Calculated properties

Calculations on the gas-phase dissociative electron attachment e⁻ + ZnEt(OtBu) → ZnEt + OtBu⁻ with PBE0-D3(BJ)//ωB97X-D3(BJ) (remark: not checked against measurements) yield a thermochemical threshold Eth(0 K) of 1.93 eV.
With transition-state theory on rev-vdW-DF2//r2SCAN+rVV10, we obtain for the reaction O-[C3H9Si]* + Ru(EtCp)2 → O-Ru(EtCp)* + [C3H9Si]EtCp (Ru(EtCp)2 = bis(ethylcyclopentadienyl)ruthenium) at a full inhibitor layer of (dimethylamino)trimethylsilane (bound by SiMe3(NMe2) + H* → SiC3H9* + C2H7N; 2.7 per nm²), less one molecule per cell, on a-Al2O3 (7.2 OH/nm²) (lateral cell area 1.11 nm², under 10 Pa of gas) (remark: not checked against measurements; one patch of a glass that a learned potential made; the slab has a lower form; with estimated vibrations) a log10 of the rate constant from the adsorbed state in s⁻¹ at 250 °C of -22.1.
Calculations on a Ga vacancy defect paired with a substitutional As impurity at the N site in hexagonal GaN (total magnetization (μB): 1 for q = 0, 0 for q = -1) with DD-r2SCAN (remark: the same atoms are lower as another defect; it has rearranged away from the named sites; the carrier changes its orbital on the way; one vibration describes it poorly; one charge is never the lowest (negative U); such barriers missed their lab check, and real ones can be far lower) yield a Marcus barrier for electron capture in charge state 0 of 0.08 eV.
With r2SCAN+rVV10//rev-vdW-DF2, we obtain for the Rh(C2H5)Cl2 + H → RhCl2 + C2H6 reaction with all species adsorbed on Rh(111) (remark: the same calculation in rev-vdW-DF2 missed its lab check; the slab's lower magnetic state isn't used) a ΔE‡ from the separately adsorbed reactants of 0.83 eV.
With r2SCAN ΔSCF, we obtain for an In atom (neighbours O at 2.12, 2.18, 2.23, 2.28 and 2.30 Å; H at 1.91 Å; nearest metal In at 3.15 Å; 1.91 Å from the defect) at interstitial H (charge -1; as H on metal; nearest metals In at 1.9 Å, In at 1.9 Å, In at 3.0 Å, In at 3.1 Å and In at 3.4 Å) in a-InZnO (In:Zn = 2:1) (remark: not checked against measurements; a learned potential made the glass; the structure isn't a minimum in HSE06; usually not the lowest form at this charge; without the cell's charged background, about 0.2 eV higher per unit of positive charge) an In 3d core-level binding energy shift relative to the In average in the defect-free film of -0.13 eV.
With HISS, we obtain for nitrogen substituting for oxygen in amorphous indium gallium oxide with In:Ga = 1:2 (in place of an O atom that had three Ga nearest neighbors at 1.86, 1.87 and 2.06 Å) (remark: a learned potential made the glass; not checked against measurements, and a related check on crystals missed; a single hole may be bound too weakly; one site in one model) an effective correlation energy U of 0.60 eV.
With r²SCAN, we obtain for an O atom (bonded to 3 In and 1 Zn at 2.07 to 2.27 Å) in low-density a-InGaZnO4 (ρ = 4.75 g/cm³) (defect-free, melt-quenched sample 1) (remark: such values missed their lab check; a learned potential made the glass; the sign means little, as η is near 1) a ¹⁷O quadrupole coupling constant (C_Q) of -3.07 MHz and a ηQ of 0.95.
With DD-RSH-CAM, we obtain for a H interstitial in 2H-WSe2 [P63/mmc] (remark: not checked against measurements) a maximum stable charge state of 1 e and a lower end of the stable charge-state range of 0.00 e.